Computed values

[r2SCAN] reduced-density amorphous InGaZnO4 (ρ = 4.75 g cm⁻³), Zn atom (bonded to 4 O; 3.29 Å from the defect) at interstitial H (charge -1; as H on metal; nearest metals Ga at 1.6 Å, In at 2.9 Å, Zn at 2.9 Å, In at 3.1 Å and Zn at 3.1 Å) (remark: not checked against measurements; a learned potential made the glass; the structure isn't a minimum in HSE06; usually not the lowest form at this charge; includes a lasting rearrangement of the glass; without the cell's charged background, about 0.2 eV higher per unit of positive charge; with the core hole its sign may differ): Zn 1s binding energy shift in the initial-state approximation, relative to the Zn mean in the pristine film = -0.15 eV, change in the atom's initial-state Zn 1s binding energy on introducing the defect = 0.07 eV